According to r²SCAN, an O vacancy holding one H in amorphous InGaZnO4 (cooled at 270 K/ps) (charge -1, with H bonded to Ga at 1.54 Å, and 2.70 Å from the nearest O) (remark: a learned potential made the glass; this method's wavenumbers just missed their lab check) has a highest harmonic wavenumber of H of 2012 cm-1 and a Bader charge of H of -0.37 e.